Computed values

- substrate-free ZrO$_{2}$ film with a thickness of 6 cation layers, cut parallel to the (010) plane of the polar Pca21 crystal, biaxially strained by -3%, bare surfaces, polar axis [001]: r2SCAN+rVV10 (remark: not checked against measurements) out-of-plane distance between metal-ion layers 1 and 2, numbered from the termination with the higher vacuum level 2.689 Å, out-of-plane distance between metal-ion layers 2 and 3, numbered from the termination with the higher vacuum level 2.768 Å, out-of-plane distance between metal-ion layers 3 and 4, numbered from the termination with the higher vacuum level 2.412 Å, out-of-plane distance between metal-ion layers 4 and 5, numbered from the termination with the higher vacuum level 2.756 Å, out-of-plane distance between metal-ion layers 5 and 6, numbered from the termination with the higher vacuum level 2.651 Å
- free-standing (010) slab of monoclinic (P21/c) HfO$_{2}$ with 6 cation layers, bare slab subjected to a biaxial strain of +3%: r2SCAN+rVV10 (remark: not checked against measurements) out-of-plane distance between metal-ion layers 1 and 2, numbered from each free surface and averaged over the two 2.321 Å, out-of-plane distance between metal-ion layers 2 and 3, numbered from each free surface and averaged over the two 2.587 Å, out-of-plane distance between metal-ion layers 3 and 4, numbered from each free surface and averaged over the two 2.509 Å